Simulation summary

Boltzmann equation in PET-MAD, on a structure that the potential relaxed and DFT didn't gives magnesium cobaltite (MgCo2O4) (space group Fd-3m, #227) (temperature: 300) a share of the lattice thermal conductivity that is tunnelling between modes at 300 K by the Boltzmann equation in a learned potential of 1.49 %, a share of the heat-carrying phonons' scattering that is by four-phonon collisions at 300 K by the Boltzmann equation in a learned potential of 2.1 %, a free path beyond which half of the heat is carried at 300 K by the Boltzmann equation in a learned potential of 205.3 nm, a lattice thermal conductivity along a at 300 K by the Boltzmann equation in a learned potential of 73.68 W/(m K), a lattice thermal conductivity along b at 300 K by the Boltzmann equation in a learned potential of 73.68 W/(m K) and a lattice thermal conductivity along c at 300 K by the Boltzmann equation in a learned potential of 73.68 W/(m K).
r²SCAN predicts that Sc3IrB7 (scandium iridium boride) (space group Cmcm, #63) has a net magnetic moment of 0.00 μB/atom.
r²SCAN gives the (201) surface of Pd4Cu3 (space group C2/m) a surface energy of 1.60 J/m2.
HSE06 gives ScAsTe (space group Pnma, #62) a calculated band gap of 0.50 eV.
r²SCAN gives La3ScO6 (lanthanum scandium oxide) (space group Ia-3, #206) a bulk modulus of 124 GPa.
r²SCAN+rVV10 predicts that CsMgP (cesium magnesium phosphide) (space group P4/nmm, #129) has a formation energy of -0.81 eV/atom.
r²SCAN gives Ga4GeSb2Te (space group I-4) a formation energy of -0.23 eV/atom.
r²SCAN gives Zn2GeS4 (space group I-4, #82) a calculated band gap of 2.40 eV.